Computed values

An O atom (bonded to 2 In and 1 Ga; 3.06 Å from the defect) at an O vacancy holding one H (charge -1; as H on metal; the missing O was bonded to 3 In and 1 Ga; nearest metals In at 1.6 Å, In at 1.8 Å, In at 2.2 Å, Zn at 3.5 Å and Ga at 3.6 Å) in InGaZnO4 in the amorphous state was studied in HSE06 on r2SCAN geometries (remark: such values missed their lab check; a learned potential made the glass; metals trap two of the electrons, and in HSE06 such forms are almost never as stable as charge +1), where its nuclear quadrupole coupling constant C_Q of ¹⁷O equals 4.71 MHz.
An O atom (bonded to 1 In and 3 Zn at 1.93 to 2.08 Å) in amorphous InGaZnO_x (In/Ga/Zn molar ratio 5/1/6) (defect-free quenched configuration #2) was studied in LAK on r2SCAN geometries (remark: such values missed their lab check; a learned potential made the glass), where its nuclear quadrupole coupling constant C_Q of ¹⁷O equals 2.42 MHz.
Within r2SCAN, an O atom (bonded to 1 In and 3 Zn; 2.71 Å from the defect) at interstitial H (charge -1; as H on metal; nearest metals Zn at 1.8 Å, In at 1.9 Å, Zn at 2.0 Å, Zn at 3.0 Å and In at 3.1 Å) in a-In-Zn-O (cation ratio In:Zn = 1:1) (remark: such values missed their lab check; a learned potential made the glass; it may ionize in a larger cell; usually not the lowest form at this charge) is found to have a nuclear quadrupole coupling constant C_Q of ¹⁷O of 2.09 MHz and an EFG asymmetry parameter η of 0.52.
Within LAK on r2SCAN geometries, an O atom (bonded to 3 In and 1 Zn; to 3 In without the defect; 2.26 Å from the defect) at an O vacancy (charge +2; the missing O was bonded to 2 In and 1 Zn; nearest metals In at 2.1 Å, Zn at 2.2 Å, In at 2.6 Å, In at 3.3 Å and In at 3.4 Å) in amorphous InGaZnO_x (In/Ga/Zn molar ratio 10/1/1) (remark: such values missed their lab check; a learned potential made the glass; the sign means little, as η is near 1) is found to have a nuclear quadrupole coupling constant C_Q of ¹⁷O of 2.52 MHz.
Within r2SCAN with semicore states, an O atom (bonded to 2 In and 1 Ga at 1.84 to 2.13 Å) in amorphous In-Ga-Zn oxide (In:Ga:Zn = 2:1:1) (defect-free, quenched sample 5) (remark: such values missed their lab check; a learned potential made the glass) is found to have a nuclear quadrupole coupling constant C_Q of ¹⁷O of 4.43 MHz.
An O atom (bonded to 2 In and 2 Zn; 2.86 Å from the defect) at an O vacancy (charge +2; the missing O was bonded to 2 In and 1 Zn; nearest metals In at 2.3 Å, Zn at 2.3 Å, In at 2.7 Å, Zn at 2.8 Å and Zn at 2.9 Å) in amorphous In-Zn oxide (In:Zn = 1:3) was studied in r2SCAN (remark: such values missed their lab check; a learned potential made the glass; the sign means little, as η is near 1), where its nuclear quadrupole coupling constant C_Q of ¹⁷O equals -2.40 MHz and its EFG asymmetry parameter η equals 0.90.
Within r2SCAN, an O atom (bonded to 3 In and 1 Zn; 3.55 Å from the defect) at an O vacancy (charge +2; the missing O was bonded to 2 In and 2 Ga; nearest metals Ga at 2.2 Å, In at 2.3 Å, In at 2.5 Å, Ga at 2.8 Å and Zn at 3.3 Å) in amorphous In-Ga-Zn oxide (In:Ga:Zn = 4:1:1) (remark: such values missed their lab check; a learned potential made the glass; includes a lasting rearrangement of the glass) is found to have a nuclear quadrupole coupling constant C_Q of ¹⁷O of 3.14 MHz and an EFG asymmetry parameter η of 0.68.
An O atom (bonded to 3 Ga at 1.88 to 1.99 Å) in a-Ga-Zn-O (cation ratio Ga:Zn = 5:1) (defect-free quenched configuration #2) was studied in r2SCAN with semicore states (remark: such values missed their lab check; a learned potential made the glass), where its nuclear quadrupole coupling constant C_Q of ¹⁷O equals 4.81 MHz.